{"compound": "skippenite (Bi2Se2Te)", "system": "Mo on the Bi site, 1 in every 14 substituted", "method": "mTASK", "net spin magnetization integrated over the cell [μ_B]": 3.005, "max. atomic spin moment ms [μ_B]": 2.708}
{"compound": "Nb6WPt", "space_group": "I4/mmm", "system": "neutral Pt-on-W antisite, 32-atom cell", "method": "GGA-PBEsol", "DOS near EF (about ±0.4 eV) [states/eV per atom]": 0.831}
{"compound": "In2Al2AsSb3", "space_group": "P1, no. 1", "system": "neutral Al-on-As antisite, 32-atom simulation cell, with respect to the elemental phases", "method": "r²SCAN", "formation energy E_f [eV]": 2.7}
{"compound": "Zr4NiS8", "space_group": "C2/m, no. 12", "system": "neutral C in an interstitial position, 26-atom simulation cell, with respect to the elemental phases", "method": "PET-MAD-S 1.6 (machine-learned potential)", "formation energy E_f [eV]": 5.1}
{"compound": "CuInTeS", "space_group": "Cc", "method": "PET-OMat-S (machine-learned potential)", "S-wave velocity of the polycrystalline material [km/s]": 1.987, "Debye temperature from elastic constants [K]": 223.5}
{"compound": "HfZr2TiSi8", "space_group": "Amm2", "system": "Ta substituting for Zr, 16.7% Ta", "method": "r²SCAN", "unit-cell parameter a [Å]": 7.257, "cell parameter along the b axis [Å]": 3.632, "unit-cell edge length c [Å]": 14.39, "mean dopant-site bond length (CN = 10) [Å]": 2.766, "atomic volume change ΔΩ/Ω0 [%]": -1.189}
{"compound": "KSnH", "space_group": "Ama2", "system": "(100) surface, 7.0 Å film", "method": "DFT-LDA", "remark": "doubtful: it includes the strain energy of another functional's geometry", "surface energy σ [J m⁻²]": 0.3}
{"compound": "Y2PtIn(110) surface", "space_group": "P4/mmm, no. 123", "system": "12.5 Å thick", "method": "optB88-vdW", "work function φ [eV]": 3.0}